First-principles data

Crystal	Case	Method	Remark	ΔE_pot(t = 464.7 fs) [eV]	ΔE_pot(t = 506.7 fs) [eV]
Br/Si(100)-(2×1) (two Br per dimer, one on each atom)	one impact of a neutral 25 eV Ar atom, incident along the normal, on a line that passes 0.53 Å from Si 2.5 Å below the top and 1.39 Å from Si 3.8 Å below the top, slab at 0 K, depths below the host's highest atom, negative above it	r2SCAN molecular dynamics	one trajectory, not a mean	8.74	8.86